Computed values

Formula & Space group & Method & Perceptual lightness L* & a* coordinate in CIELAB color space & Colour coordinate b* & C* (CIELAB color) \\
\hline
Al4 Ba1 Rh1 & Pmma & r²SCAN & 75 & -1 & -2 & 2 \\